DFT results

[DFT-PBE] cementite (Fe3C) [Pnma], (100) surface, 12.5 Å film: average distance from each atom to its closest neighbor = 1.966 Å, extent of the slab's atomic coordinates along the surface normal = 11.75 Å, minimum interatomic distance = 1.838 Å
[vdW-DF-C09] Pd3RuPt2Si3 [Amm2]: density of electronic states g(E) within roughly 0.4 eV on either side of the Fermi level = 0.474 states/eV per atom
[DFT-PBE] β-GaAlO₃(100) surface [#12], film thickness 11.8 Å: surface energy = 0.64 J/m²
[PBE+D3(BJ)] GeSSe [#11], 2D form, 1L: electron affinity = 5.63 eV
[r2SCAN+D3(BJ)] SnSSe [#8]: lattice constant a = 13.79 Å, cell parameter along the b axis = 3.745 Å, unit-cell parameter c = 8.953 Å, ρ = 5.142 g cm⁻³, average distance from each atom to its closest neighbor = 2.614 Å, lattice angle β of the conventional cell = 105.7 deg
[DFT-PBEsol] BC₂N [#25], N(B)[0], supercell of 32 atoms: total spin moment m_s of the cell = 1.968 μB
[DFT-r2SCAN] PtNi₂CuAl₆(112̄0) surface [#156], film thickness 8.2 Å: average distance from each atom to its closest neighbor = 2.419 Å, extent of the slab's atomic coordinates along the surface normal = 6.444 Å, minimum interatomic distance = 2.377 Å
[PBEsol+D3] BiSbSe₃ [#160], 2D form, N = 2 layers (remark: doubtful): electron affinity = 5.05 eV
[DFT-r2SCAN] YScN2 [P4/mmm]: direction-averaged hole mass m_h (harmonic mean) = 0.360 mₑ
[r2SCAN+D3(BJ)] NbMo3S8 [Pmm2]: lattice constant a = 3.214 Å, cell parameter along the b axis = 12.18 Å, unit-cell parameter c = 5.572 Å
[DFT-PBE] PtNiSi2 [Pmn21], (100) surface, 3.5 Å film: surface energy = 1.54 J/m²
[DFT-r2SCAN] Sn₂Ge₅Si [#160], Bi(Sn) (next to 4 Ge), 12.5% Bi doping: lattice constant a = 4.172 Å, unit-cell parameter c = 41.04 Å, average of the 4 shortest interatomic distances from the doping site = 2.725 Å, relative change in volume per atom = 1.418 %